Calculated properties

CH₃Cl* → CH₃* + Cl* on the Si-terminated Mo₃Si(110) surface
functional: harmonic transition-state theory on RPBE//rev-vdW-DF2
base-10 logarithm of the forward reaction rate constant in s⁻¹ at 200 °C: 1.6
base-10 logarithm of the forward reaction rate constant in s⁻¹ at 300 °C: 3.5
base-10 logarithm of the forward reaction rate constant in s⁻¹ at 400 °C: 4.8
log10 of the reverse rate coefficient in s⁻¹ per surface site at 300 °C, for unit coverages of the reacting species: -7.8
log10 of the probability of reaction per surface impingement from the gas at 300 °C: -12.9

reaction Rh(cod)(Cp)* → Rh(cyclo[CCHCHCHCH])(cod)* + H* on Rh(111) precovered with 3.8 NH per nm², 1.57 nm² cell, cod: 1,5-cyclooctadiene
functional: harmonic transition-state theory on r2SCAN+rVV10//rev-vdW-DF2
remark: the same calculation in rev-vdW-DF2 missed its lab check on clean surfaces' barriers; the slab's lower magnetic state isn't used; may be too fast, as any rise to the separated fragments isn't counted
base-10 logarithm of the forward reaction rate constant in s⁻¹ at 200 °C: 13.0
base-10 logarithm of the forward reaction rate constant in s⁻¹ at 300 °C: 13.1
base-10 logarithm of the forward reaction rate constant in s⁻¹ at 400 °C: 13.1